DFT results

According to Boltzmann equation in the hybrid HSE06, In2AlP3 (Cc, monoclinic) (temperature: 300) has an orientationally averaged κph at T = 300 K from the BTE with HSE06 force constants of 28.96 W/m·K, a lowest principal lattice thermal conductivity κ_lat at T = 300 K with the HSE06 hybrid functional of 28.3 W/m·K, a lattice thermal conductivity anisotropy ratio κ_max/κ_min at 300 K (BTE, HSE06) of 1.04, an average fractional linewidth Γ/ω at T = 300 K from the HSE06 phonon BTE of 0.54 % and a wave-like tunneling fraction of κL at 300 K from the Boltzmann transport equation with HSE06 of 0.21 %.
According to Boltzmann equation in the hybrid HSE06, ordered Mg0.5Hg0.5Te (I-42d, tetragonal) (temperature: 300) has an orientationally averaged κph at T = 300 K from the BTE with HSE06 force constants of 1.19 W/m·K, a κL along the lowest-κ direction at 300 K (HSE06, BTE) of 1.19 W/m·K, a lattice thermal conductivity anisotropy ratio κ_max/κ_min at 300 K (BTE, HSE06) of 1.02 and a mean relative phonon linewidth at 300 K (HSE06) of 3.1 %.
According to Boltzmann equation in the hybrid HSE06, SrY2S4 (Pnma, orthorhombic) (temperature: 300) has an orientationally averaged κph at T = 300 K from the BTE with HSE06 force constants of 2.26 W/m·K, a κL along the lowest-κ direction at 300 K (HSE06, BTE) of 1.34 W/m·K, a lattice thermal conductivity anisotropy ratio κ_max/κ_min at 300 K (BTE, HSE06) of 2.66, an average fractional linewidth Γ/ω at T = 300 K from the HSE06 phonon BTE of 2.07 % and a wave-like tunneling fraction of κL at 300 K from the Boltzmann transport equation with HSE06 of 11.38 %.
According to Boltzmann equation in the hybrid HSE06, B6As (R-3m) (temperature: 300) has an orientationally averaged κph at T = 300 K from the BTE with HSE06 force constants of 152.85 W/m·K, a κL along the lowest-κ direction at 300 K (HSE06, BTE) of 132.22 W/m·K, a lattice thermal conductivity anisotropy ratio κ_max/κ_min at 300 K (BTE, HSE06) of 1.23, an average fractional linewidth Γ/ω at T = 300 K from the HSE06 phonon BTE of 0.17 % and a wave-like tunneling fraction of κL at 300 K from the Boltzmann transport equation with HSE06 of 0.12 %. When B6As (R-3m) is measured, the thermal conductivity is 1.2 W/(cm K) (rhombohedral).